crystal & symmetry & system & theory & remark & result \\
\hline
monoclinic HfO2 & P21/c & La on Hf's site next to Si on Hf's site, charge 0, spin 1/2, about C1 symmetry, nucleus: Hf with 7 O at 2.04 to 2.23 Å, 2.17 Å from the atom with the most spin & r²SCAN on HSE06 geometries & a lower, rearranged state exists & N↑ − N↓ in the atom's Voronoi cell -0.005 electrons \\
4H-SiC & - & $\mathrm{F_{C}}$-$\mathrm{Sc_{Si}}$ associate, 4H polytype, charge -1, spin 1/2, on the hexagonal site of Si and the quasi-cubic site of C, about Cs symmetry, nucleus: Si with 4 C at 1.88 to 1.90 Å, 5.18 Å from the atom with the most spin, mean of 2 alike & PBEsol on HSE06 geometries & - & N↑ − N↓ in the atom's Voronoi cell 0.022 electrons \\
diamond cubic Si & - & $\mathrm{Se_{Si}}$-$\mathrm{F_{i}}$ associate, charge 0, spin 1/2, about Cs symmetry, nucleus: Si with 4 Si at 2.36 Å, 4.46 Å from the atom with the most spin, mean of 6 alike & PBEsol on HSE06 geometries & probably depends on the cell's size; sensitive to the k-mesh & N↑ − N↓ in the atom's Voronoi cell 0.003 electrons \\
ordered Hf$_{0.5}$Zr$_{0.5}$O$_{2}$ & Pc & point defect $\mathrm{Mn_{Hf}}$, polar orthorhombic phase, Hf and Zr in alternate (001) planes, charge -1, spin 2, about C1 symmetry, nucleus: Mn with 6 O at 1.93 to 2.44 Å, part of the defect and with the most spin & r²SCAN on HSE06 geometries & - & N↑ − N↓ in the atom's Voronoi cell 3.809 electrons \\
hexagonal La2O3 & P-3m1 & N on O's site next to interstitial H, charge -1, spin 1/2, on the O site with 6 La at a mean 2.73 Å, about C3v symmetry, nucleus: La with 7 O at 2.36 to 2.82 Å, 4.23 Å from the atom with the most spin, mean of 3 alike & r²SCAN on HSE06 geometries & this charge is never the stable one & N↑ − N↓ in the atom's Voronoi cell 0.043 electrons \\
cubic Y2O3 & Ia-3 & Hf on Y's site next to Zr on Y's site, charge +1, spin 1/2, on the Y site with 6 O at a mean 2.28 Å and the Y site with 6 O at a mean 2.28 Å, about C1 symmetry, nucleus: Hf with 6 O at 2.09 to 2.13 Å, part of the defect, 4.04 Å from the atom with the most spin & r²SCAN on HSE06 geometries & - & N↑ − N↓ in the atom's Voronoi cell 0.009 electrons \\
monoclinic ZrO$_{2}$ & P2$_{1}$/c & vanadium incorporated on the zirconium sublattice, charge 0, spin 1/2, about C1 symmetry, nucleus: V with 6 O at 1.76 to 2.35 Å, part of the defect and with the most spin & hybrid DFT (HSE06) & - & N↑ − N↓ in the atom's Voronoi cell 1.005 electrons; s-projected spin magnetization within the atom's PAW sphere 0.007 electrons; PAW-sphere p spin population of the atom 0.007 electrons; integrated d spin density inside the atomic PAW sphere 0.984 electrons \\
diamond-cubic Ge & - & point defect $\mathrm{Cr_{Ge}}$, at the measured lattice, charge -1, spin 3/2, about C3v symmetry, nucleus: Cr with 4 Ge at 2.45 to 2.46 Å, part of the defect and with the most spin & r²SCAN on HSE06 geometries & may be spin-contaminated; sensitive to the k-mesh & N↑ − N↓ in the atom's Voronoi cell 3.502 electrons \\